[a model fitted to full electron-phonon transport (PBEsol, on bands fitted to HSE06's)] AgTmTe2 in P3m1, carriers: holes: peak power factor with holes = 10 μW/(cm K²)